{"formula": "YPd2Zn2", "sg": "P21/m", "xc": "r2SCAN", "elastic constant (C46) [GPa]": 17.5}
{"formula": "K3La(AsO4)2", "sg": "P21", "xc": "r2SCAN", "elastic constant (C44) [GPa]": 23.3, "elastic constant (C55) [GPa]": 23.3, "elastic constant (C66) [GPa]": 18.0, "elastic constant (C15) [GPa]": 4.8, "elastic constant (C25) [GPa]": 2.1, "elastic constant (C35) [GPa]": 2.0}
{"formula": "YZrZn4", "sg": "Pmmm", "xc": "r2SCAN", "elastic constant (C11) [GPa]": 116, "elastic constant (C12) [GPa]": 60.5, "elastic constant (C13) [GPa]": 65.6, "elastic constant (C22) [GPa]": 196, "elastic constant (C23) [GPa]": 46.7, "elastic constant (C33) [GPa]": 185}
{"formula": "Ba3SrP2N6", "sg": "P-3m1", "xc": "r2SCAN", "remark": "elastically unstable", "elastic constant (C11) [GPa]": 146, "elastic constant (C12) [GPa]": 60.4, "elastic constant (C13) [GPa]": 44.3, "elastic constant (C33) [GPa]": 78.1, "elastic constant (C44) [GPa]": -32.8, "elastic constant (C14) [GPa]": -2.7}
{"formula": "AgSn2Te3", "sg": "Immm", "xc": "r2SCAN+rVV10", "elastic constant (C44) [GPa]": 14.4, "elastic constant (C55) [GPa]": 32.1, "elastic constant (C66) [GPa]": 16.6}
{"formula": "RbSb", "sg": "P212121", "xc": "r2SCAN+rVV10", "elastic constant (C44) [GPa]": 4.8, "elastic constant (C55) [GPa]": 9.7, "elastic constant (C66) [GPa]": 2.9}
{"formula": "Cu2Ga2Se3S", "sg": "C2", "xc": "r2SCAN", "elastic constant (C11) [GPa]": 117, "elastic constant (C12) [GPa]": 59.3, "elastic constant (C13) [GPa]": 43.3, "elastic constant (C22) [GPa]": 101, "elastic constant (C23) [GPa]": 59.1, "elastic constant (C33) [GPa]": 118}
{"formula": "Mg4Ni2In3", "sg": "C2/m", "xc": "r2SCAN", "elastic constant (C44) [GPa]": 54.8, "elastic constant (C55) [GPa]": 18.7, "elastic constant (C66) [GPa]": 39.9, "elastic constant (C15) [GPa]": -7.3, "elastic constant (C25) [GPa]": 0.6, "elastic constant (C35) [GPa]": -6.6}
{"formula": "CoMn4O8", "sg": "C2/m", "xc": "r2SCAN+U", "elastic constant (C46) [GPa]": -4.3}
{"formula": "MnCrTi3(PO4)6", "sg": "P1", "xc": "r2SCAN+U", "elastic constant (C24) [GPa]": 14.3, "elastic constant (C25) [GPa]": -2.7, "elastic constant (C26) [GPa]": 9.6, "elastic constant (C34) [GPa]": 15.6, "elastic constant (C35) [GPa]": -0.9, "elastic constant (C36) [GPa]": 3.4}
{"formula": "Ba2ScMoO6", "sg": "P42/mnm", "xc": "r2SCAN+U", "elastic constant (C11) [GPa]": 280, "elastic constant (C12) [GPa]": 104, "elastic constant (C13) [GPa]": 90.0, "elastic constant (C33) [GPa]": 293, "elastic constant (C44) [GPa]": 86.3, "elastic constant (C66) [GPa]": 103}
{"formula": "Y3IrAl3Sn2", "sg": "P-62m", "xc": "r2SCAN", "elastic constant (C11) [GPa]": 143, "elastic constant (C12) [GPa]": 47.6, "elastic constant (C13) [GPa]": 58.1, "elastic constant (C33) [GPa]": 188, "elastic constant (C44) [GPa]": 85.5}